Simulation summary

- HfRu2Si2 [I4/mmm]: DFT (PBEsol) formation energy -0.76 eV/atom
- orthorhombic TiMgCu2S2Se2 [No. 42]: r²SCAN+rVV10 formation energy -0.98 eV/atom